{"formula": "Cr2TiO4", "sg": "I41/amd", "xc": "r2SCAN+U", "remark": "without LO-TO splitting", "highest-frequency Γ mode without LO–TO splitting [cm^-1]": 784}
{"formula": "Ca2MnAs2", "sg": "Ibam", "xc": "r²SCAN", "high-frequency edge of the phonon DOS [cm^-1]": 264, "frequency of the highest longitudinal optical (LO) mode at the Γ point [cm^-1]": 258, "⟨ωph⟩ [cm^-1]": 158, "ΘD from the first moment of the phonon DOS [K]": 303, "largest gap in the vibrational density of states (VDOS) [cm^-1]": 0, "zero-point vibrational energy [meV/atom]": 29.3}
{"formula": "SrLu2O4", "sg": "Cmcm", "case": "holes in the valence band", "xc": "r2SCAN + SOC", "thermopower S with 1e+18 carriers/cm³ at 900 K [uV/K]": 799, "thermopower S with 1e+19 carriers/cm³ at 900 K [uV/K]": 600, "thermopower S with 1e+20 carriers/cm³ at 900 K [uV/K]": 403, "thermopower S with 1e+21 carriers/cm³ at 900 K [uV/K]": 211}
{"formula": "RaFe2Se4", "sg": "I4/m", "case": "at 600 K", "xc": "r2SCAN+rVV10", "cubic-to-harmonic force ratio in percent at classical thermal displacements": 28, "four-phonon scattering as a percentage of all scattering of heat-carrying phonons": 29, "off-diagonal contribution to lattice thermal conductivity in percent": 16}
{"formula": "Ta2NiSe7", "sg": "C2/m", "xc": "HSE06 + SOC", "intrinsic S at T = 300 K along the principal axis with the smallest σ [uV/K]": 16, "intrinsic S at T = 600 K along the principal axis with the smallest σ [uV/K]": 45, "intrinsic S at T = 900 K along the principal axis with the smallest σ [uV/K]": 69}
{"formula": "hardystonite (Ca2ZnSi2O7)", "case": "free carriers (electrons)", "xc": "HSE06 + SOC", "thermopower S with 1e+18 carriers/cm³ at 600 K [uV/K]": -486, "thermopower S with 1e+19 carriers/cm³ at 600 K [uV/K]": -291, "thermopower S with 1e+20 carriers/cm³ at 600 K [uV/K]": -118}
{"formula": "ordered Ga0.875Al0.125As", "sg": "F-43m", "xc": "r²SCAN", "average static dielectric constant": 13.1, "mean polar optical phonon energy [meV]": 37, "mean phonon energy [meV]": 24}
{"formula": "ordered Sr0.5Ca0.5SnO3", "sg": "Pmc21", "case": "for T = 300 K", "xc": "r²SCAN", "median phonon MFP for thermal transport [nm]": 37, "thermal-conductivity-weighted median phonon group velocity [km/s]": 3.4, "median phonon scattering time for heat-carrying modes [ps]": 9.6}